According to DFT-r2SCAN, In2NAs (space group R3m) (remark: without LO-TO splitting) has a highest zone-center phonon of 486 cm-1.